Simulation summary

HfS2 on Bi2Te2S | r2SCAN+rVV10 | interlayer binding energy 13.8 meV Å⁻² | interlayer separation 3.52 Å | interfacial dipole step ΔV 0.0934 eV